{"compound": "Cu2HgGeSTe3", "space_group": "Cm", "system": "(010) surface, 4.2 Å film", "method": "r2SCAN", "surface energy σ [J m⁻²]": 0.34}
{"compound": "Hf5Ti2C7", "space_group": "C2/m", "method": "PBEsol+DMFT", "max. long-lived d moment (PM state) [Bohr magnetons]": 0.026, "largest instantaneous d-electron local moment [Bohr magnetons]": 1.470}
{"compound": "1T-NbS2", "system": "substitutional zinc impurity at the niobium site (Zn_Nb), on 1 of 9 sublattice sites", "method": "r2SCAN-L", "electronic DOS in a window of about ±0.4 eV centered on the Fermi energy [states/eV per atom]": 0.449}
{"compound": "Mn3PtS8", "space_group": "R-3m", "system": "sheet, 2 layers", "method": "HISS", "IP [eV]": 6.50}